Calculated properties

We ran HSE06 on nitrogen incorporated in place of oxygen in an amorphous In-Ga-O network (In-to-Ga ratio of 1 to 5) (at an O site originally bonded to Ga at 1.86 Å, Ga at 1.89 Å, In at 2.08 Å, Fermi level at the conduction band minimum, against ½N2 and ½O2) (remark: a learned potential made the glass; not checked against measurements, and a related check on crystals missed; one site in one model; includes a lasting rearrangement of the glass) and found that its formation energy of the defect in the +1 charge state is 6.75 eV.
We ran HISS on Hf-site Ge near the a-HfO2/a-SiO2 interface (0.1 Å into the amorphous HfO2 from interface 2, at a site bonded to 7 O, Fermi level at the VBM of amorphous HfO2, against Ge and hcp Hf) (remark: one site in one model; includes a wider rearrangement of the stack; not converged with the cell's size; a hybrid's energy for a metal is a doubtful reference; not checked against measurements) and found that its formation energy, charge state -2 is 14.25 eV.
We ran DD-PBE0 on an O vacancy capturing one H in amorphous In-Al-O (In:Al = 2:1) (mean over sites, Fermi level at the conduction band minimum, against ½O2 and ½H2) (remark: a learned potential made the glass; not checked against measurements; some of its traps are shallow in r2SCAN, and may ionise in a larger cell; at some sites another trap is over 1 eV lower) and found that its formation energy of the defect in the -1 charge state is 4.13 eV.
We ran rev-vdW-DF2 on ring fragment cyclo[CH2CH2CH2CH2CH] adsorbed on the Al-terminated Ni2Al3(10-11) facet (remark: this method missed its lab check) and found that its formation energy with CH4(g) and H2(g) as reference states is 2.99 eV.